Calculated properties

zircon-type HfSiO$_{4}$, vacancy–Ti defect pair (Va$_{O}$–Ti$_{Hf}$), charge -2, spin 1, about Cs symmetry, nucleus: Ti with 6 O at 2.21 to 2.55 Å, part of the defect and with the most spin; PBEsol on HSE06 geometries (remark: transition-metal guests' couplings missed their lab check; the orbital term is left out, and may be large); axial component of the ⁴⁷Ti hyperfine tensor, (A∥ − a$_{iso}$)/2: -5.36 MHz
4H-SiC (P6$_{3}$mc), H–Ti defect pair (H$_{i}$–Ti$_{Si}$), 4H polytype, charge 0, spin 1/2, on the quasi-cubic site of Si, about Cs symmetry, nucleus: Ti with 1 H at 1.78 Å and 5 C at 1.98 to 2.55 Å, part of the defect and with the most spin; PBEsol on HSE06 geometries (remark: transition-metal guests' couplings missed their lab check; this charge is never the stable one; the orbital term is left out, and may be large); axial component of the ⁴⁷Ti hyperfine tensor, (A∥ − a$_{iso}$)/2: 9.78 MHz